{"formula": "Cs2Ga2As2O (110) surface", "sg": "C2/m", "case": "3.8 Å film", "xc": "MACE-MPA-0 (machine-learned potential)", "surface energy [J/m²]": 0.3}
{"formula": "SnPt2STe4Se", "sg": "Cm", "xc": "DFT-PBEsol", "density of states within about 0.4 eV of the Fermi level [states/eV per atom]": 0.338, "shear modulus (Hill average) [GPa]": 24.81, "Young's modulus (Hill average) [GPa]": 63.51, "Poisson's ratio (Hill average)": 0.280, "longitudinal speed of sound in a polycrystal [km/s]": 3.083, "transverse speed of sound in a polycrystal [km/s]": 1.705}